crystal	system	method	remark	result
the third transition state in the aqueous cleavage of the Si-N bond of Si(NHSiH3)(NH2)2-NHSiH3 (a cluster model of silicon nitride) by F⁻	3 further explicit waters, etchant at 1 mol/L, associative path; at this point: Si-N breaks	B3LYP-D4/C-PCM	-	Si-N distance (bond to the leaving group) 2.519 Å; magnitude of the imaginary frequency 136 cm-1
H adatom on Rh(111) already carrying 23.5 B atoms/nm²	surface cell area 1.57 nm²	r2SCAN+rVV10//rev-vdW-DF2	the same calculation in rev-vdW-DF2 missed its lab check on clean surfaces; the layer has a lower arrangement that the search missed; the search may have missed a lower arrangement of the layer; the slab's lower magnetic state isn't used; the clean surface's cell may differ in width	change in adsorption energy from the clean surface (positive if weaker) -0.06 eV
Ru(0001) surface covered by disordered RuO₂ with 3.8 OH/nm² (Ru native-oxide model)	inhibitor layer of bis(dimethylamino)dimethylsilane (bound by SiMe2(NMe2)2 + H* → SiC4H12N* + C2H7N), 1.57 nm² supercell	optB88-vdW//r2SCAN+rVV10	r2SCAN+rVV10 missed its lab check on layers' densities and losses; its electronic state is in doubt; one patch of a glass that a learned potential made	reaction energy per added molecule (from 0 to 0.6 per nm²) -1.38 eV; reaction energy per added molecule (from 0.6 to 1.3 per nm²) -1.37 eV; reaction energy per added molecule (from 1.3 to 1.9 per nm²) -1.00 eV; reaction energy per added molecule (from 1.9 to 2.5 per nm²) -0.29 eV
unstrained Si₀.₇₅Ge₀.₂₅(001) with an overlayer of SiO₂	O atom (bonded to 2 Si at 1.61 to 1.62 Å with an angle of 158°; 0.2 Å into the Si0.75Ge0.25 from the interface) in a stack	HSE06 ΔSCF	atoms' shifts narrowly missed their lab check; one small model of the interface; the alloy is an ordered stand-in; includes this model's interface dipole	core-level O 1s binding-energy shift (relative to the mean line inside the amorphous SiO2) -1.38 eV
NH₂* + O* -> NH* + OH* step on the Si-terminated CoSi₂(111) slab	-	optB88-vdW//rev-vdW-DF2	not checked against measurements	reaction energy (each species adsorbed separately) 0.54 eV
gaseous Ni(CO)3⁺	doublet, cation of: tricarbonylnickel	ωB97X-D3(BJ)	-	Ni-C distance (center to ligand) 1.964 Å; smallest C-Ni-C angle 102 degrees; largest C-Ni-C angle 155 degrees
surface obtained by adsorbing 5.0 HF per nm² on bare a-HfO₂	removal of one surface atom as HfF4(g), 1.20 nm² surface cell	HSE06//r2SCAN+rVV10	not checked against measurements; a rebuilt layer, which a real surface needn't reach; an upper bound; one patch of a glass that a learned potential made	removal energy (at the easiest site found, with any ligands taken from the surface) 4.52 eV
amorphous InGaZnO4 of low density (5.24 g/cm³)	metal with a share of the trapped electrons at an O vacancy (charge 0)	DFT-r2SCAN	such values missed their lab check; a learned potential made the glass; some sites aren't minima in HSE06; some sites include a lasting rearrangement of the glass	size of the quadrupole coupling C_Q of ⁶⁷Zn (mean over 15 sites where that is Zn) 31.7 MHz; size of the quadrupole coupling C_Q of ⁶⁷Zn (lowest of 15 sites where that is Zn) 6.6 MHz; size of the quadrupole coupling C_Q of ⁶⁷Zn (highest of 15 sites where that is Zn) 47.4 MHz; scatter (1σ) of the size of the quadrupole coupling C_Q of ⁶⁷Zn (over 15 sites where that is Zn) 11.4 MHz; size of the quadrupole coupling C_Q of ⁶⁷Zn (mean over the 6 sites where it's bonded to 2 O) 41.5 MHz; size of the quadrupole coupling C_Q of ⁶⁷Zn (mean over the 8 sites where it's bonded to 3 O) 24.3 MHz